Calculated properties

CoPtCu2(110) slab (P4mm), 7.5 Å film by HSE06 → net magnetic moment μ 0.6 Bohr magnetons per atom
Fe5Co (P2/m) by r2SCAN+rVV10 → net magnetic moment μ 2.5 Bohr magnetons per atom
FeCo2Pd2 (Cm) by PBEsol → net magnetic moment μ 1.4 Bohr magnetons per atom
U2SbN2 (I4/mmm) by HISS → net magnetic moment μ 0.6 Bohr magnetons per atom